Simulation summary

elementary step CH3C* + * → CH2C* + H* on Ir(100); harmonic transition-state theory on r²SCAN+rVV10//rev-vdW-DF2 (remark: the same calculation in rev-vdW-DF2 missed its lab check on barriers); log10 of the forward rate constant in s⁻¹ at 200 °C 5.2; log10 of the forward rate constant in s⁻¹ at 300 °C 6.5; log10 of the forward rate constant in s⁻¹ at 400 °C 7.3; log10 of the backward rate constant in site⁻¹ s⁻¹ at 300 °C and unit coverages 6.2
the reaction CHCHCHCHCCHCH* → CHCHCCHCHCHC* + H* on Rh(100); harmonic transition-state theory on r²SCAN+rVV10//rev-vdW-DF2 (remark: the same calculation in rev-vdW-DF2 missed its lab check on barriers); log10 of the forward rate constant in s⁻¹ at 200 °C 9.3; log10 of the forward rate constant in s⁻¹ at 300 °C 10.1; log10 of the forward rate constant in s⁻¹ at 400 °C 10.7; log10 of the backward rate constant in site⁻¹ s⁻¹ at 300 °C and unit coverages 6.1